rVV10 predicts that CrHfN₄Ti₂ [Pmmm] ((001) in-plane biaxial strain of +2%) has a net magnetic moment μ of 0.2 μB per atom.
MS2 predicts that MnZn₃ [P4/mmm] has a net magnetic moment μ of 0.0 μB per atom.